Computed values

bare CoSi₂(111) slab whose topmost trilayer is Si–Co–Si, surface Co atom (bonded to 7 Si, and to Sn of the adsorbate; 0.5 Å below the adsorbate-free surface's top heavy atom) beside reacted SnCl4 (split into Cl2Sn (on Co and Si) and 2 × Cl (on Co and Si)), coverage 0.91 per nm²
functional: RPBE ΔSCF on r2SCAN+rVV10 geometries
remark: its lab check passed, but had no case like this; other products may be lower
cobalt 2p3/2 core-electron binding energy shift (ΔCEBE) from the same level in the substrate: 0.21 eV

bare (110)-oriented tungsten surface, Co atom (in C5H5Co; bonded to 5 C, and to 4 W of the surface) of the adsorbed product of the step CoCp2 → Co(C5H5)* + C5H5*, coverage 0.88 per nm²
functional: PBEsol ΔSCF on r2SCAN+rVV10 geometries
remark: not checked against measurements; the product may have lower forms; less sure for a transition metal in a compound
core-level Co 2p3/2 binding-energy shift (relative to Co bonded to 7 C in gaseous CoCp(CO)2, after adding the adsorbate-free surface's work function): -2.78 eV

bare Co(0001), surface Co atom (bonded to 9 Co, and to C of the adsorbate; 0.1 Å above the adsorbate-free surface's top heavy atom; one of 3 alike) beside reacted COS (split into CO (on Co) and S (on Co)), coverage 1.19 per nm²
functional: RPBE ΔSCF on r2SCAN+rVV10 geometries
remark: its lab check passed, but had no case like this; other products may be lower; about the mean of a spin-split line
cobalt 2p3/2 core-electron binding energy shift (ΔCEBE) from the same level in the substrate: -0.12 eV

bare Cu(100), Co atom (in C6H5CoO; bonded to 6 C, and to 4 Cu of the surface) of the adsorbed product of the step CoCp(CO)2 → Co(C5H5)(CO)* + CO*, coverage 0.99 per nm²
functional: r2SCAN ΔSCF on r2SCAN+rVV10 geometries
remark: not checked against measurements; the product may have lower forms; less sure for a transition metal in a compound
core-level Co 2p3/2 binding-energy shift (relative to Co bonded to 7 C in gaseous CoCp(CO)2, after adding the adsorbate-free surface's work function): -3.20 eV
initial-state part of the Co 2p3/2 shift (relative to Co bonded to 7 C in gaseous CoCp(CO)2, after adding the adsorbate-free surface's work function): -0.01 eV
final-state (screening) part of the Co 2p3/2 shift (relative to Co bonded to 7 C in gaseous CoCp(CO)2, after adding the adsorbate-free surface's work function): -3.19 eV